- trigonal La₃PdSn₃Ge₂ [P31m, trigonal], neutral point defect V(Sn), simulation box of 27 atoms: DFT (PBEsol) electronic DOS in a window of about ±0.4 eV centered on the Fermi energy 0.562 states/eV per atom
- tetragonal MgRhCo₂C [P4/mmm, tetragonal], neutral point defect Mg(Rh), simulation box of 30 atoms: DFT-LDA electronic DOS in a window of about ±0.4 eV centered on the Fermi energy 0.892 states/eV per atom, total magnetization of the cell 0.019 Bohr magnetons, largest atomic spin magnetic moment 0.004 Bohr magnetons